Within a mean-field microkinetic model on optB88-vdW//rev-vdW-DF2 (worse than guessing on published processes), H$_{2}$O-based thermal ALD of ruthenium from [Ru(η⁵-2,4-Me2C5H5)2] on Ru(10$\bar{1}$5) (doses: 10 Pa for 2 s then 100 Pa for 10 s, with 5 s purges, dmpd: 2,4-dimethylpentadienyl) (remark: this model missed its lab check; every site acts as a step edge in the model; the precursor already loosens a ligand as it lands; the model has no sink for the precursor's carbon, so any that stays limits growth; no growth of Ru, with solid RuO2 favoured; that may be false, as this functional puts deposition too far uphill) is found to have a net GPC (Ru, 100 °C) of 0.00 atoms/nm².